DFT results

We ran OFR2 on monoclinic mercury thallium tin iodide HgTl₂SnI₄ [#12] and found that its formation energy is -0.66 eV per atom.
We ran r²SCAN on tetragonal RuCs₂ClBr₅ [#107] and found that its volume is 34.4 Å³ per atom.
When Y3Zn2In [P4/mmm] is calculated with GGA-PBEsol, the bulk modulus is 66 GPa.
When tetragonal zirconium cobalt bismuth antimonide Zr₂Co₂BiSb [#115] (m/n superlattice, m = 1, n = 1) is calculated with r²SCAN+SOC, the hole mass (harmonic mean over directions) is 1.196 m_e.